Computed values

Q: What does CCSD(T)//ωB97X-D3(BJ) give for the gas-phase dissociative electron attachment e⁻ + IrMeCl3 → IrCl3⁻ + CH3 (remark: not checked against measurements; a ground state's spin is unsure)?
A: The thermochemical onset at 0 K is -1.19 eV.

Q: What does r2SCAN-D4//ωB97X-D3(BJ) give for the gas-phase dissociative electron attachment e⁻ + POBr3 → POBr2 + Br⁻ (remark: not checked against measurements)?
A: The thermochemical onset at 0 K is -0.58 eV.

Q: What does PBE0-D3(BJ)//ωB97X-D3(BJ) give for the gas-phase EI fragmentation pathway GeHF₂Cl + e⁻ → GeHFCl + F⁺ + 2e⁻ (remark: not checked against measurements)?
A: The thermochemical onset at 0 K is 22.63 eV.

Q: What does CCSD(T)//ωB97X-D3(BJ) give for the gas-phase dissociative ionization e⁻ + c-C3H6 → C3H5 (SMILES [CH]1CC1) + H⁺ + 2 e⁻ (parent molecule: cyclopropane)?
A: The thermochemical onset at 0 K is 18.22 eV.

Q: What does B2GP-PLYP-D3(BJ)//ωB97X-D3(BJ) give for the reaction CF₃I(g) + e⁻ → CF₃⁻(g) + I(g) (remark: not checked against measurements)?
A: The thermochemical onset at 0 K is 0.51 eV.

Task: estimate the ωB97M-V//ωB97X-D3(BJ) result for gas-phase negative ion formation via e⁻ + RuClBr₂ → RuClBr + Br⁻ (remark: not checked against measurements).
Answer: thermochemical onset at 0 K -1.48 eV

Task: estimate the B2GP-PLYP-D3(BJ)//ωB97X-D3(BJ) result for the gas-phase dissociative electron attachment e⁻ + Ir(acac)(CO) → Ir(acac)⁻ + CO (acac: acetylacetonato) (remark: not checked against measurements; a ground state's spin is unsure).
Answer: thermochemical onset at 0 K 2.62 eV

Task: estimate the ωB97M-V//ωB97X-D3(BJ) result for the gas-phase dissociative electron attachment e⁻ + Ge(NMe2)2 → Ge(NMe2) + NMe2⁻ (remark: not checked against measurements).
Answer: thermochemical onset at 0 K 2.41 eV

Q: What does ωB97M-V//ωB97X-D3(BJ) give for the gas-phase dissociative ionization e⁻ + GeMeBr2 → GeMeBr⁺ + Br + 2 e⁻ (remark: not checked against measurements)?
A: The thermochemical onset at 0 K is 10.60 eV.

Task: estimate the ωB97M-V//ωB97X-D3(BJ) result for the reaction LaCl₂Br(g) + e⁻ → LaClBr⁻(g) + Cl(g) (remark: not checked against measurements).
Answer: thermochemical onset at 0 K 4.07 eV

Task: estimate the r2SCAN-D4//ωB97X-D3(BJ) result for the electron-induced ion-pair dissociation of gaseous Rh(CO)(NH₃) into NH₃⁺ and Rh(CO)⁻ (remark: not checked against measurements).
Answer: thermochemical onset at 0 K 9.95 eV

Q: What does PBE0-D3(BJ)//ωB97X-D3(BJ) give for the fragmentation of gaseous Pd(OH) into Pd⁻ and OH upon electron attachment (remark: not checked against measurements)?
A: The thermochemical onset at 0 K is 1.73 eV.